Simulation summary

Crystal & Case & Functional & Remark & Transition-state energy (relative to the separated reactants) [eV] & Activation barrier (from the adsorbed state) [eV] & Shift of the transition-state energy by the inhibitor (inhibited less uninhibited surface, each at its best site) [eV] \\
\hline
bare Cu(111) & reaction Ru(tmm)(CO)3 → Ru(CO)3* + tmm* (Ru(tmm)(CO)3 = tricarbonyl(trimethylenemethane)ruthenium) at a full inhibitor layer of butanoic acid (bound by nPrCOOH → C4H7O2* + ½ H2; 6.1 per nm²), 1.48 nm² cell & r2SCAN+rVV10 & not checked against measurements; a surface atom is drawn up, over an unknown barrier; from a constrained structure, not a true saddle; its electronic state is in doubt; the inhibitors move aside, over an unknown barrier & 3.51 & 3.91 & 4.05 \\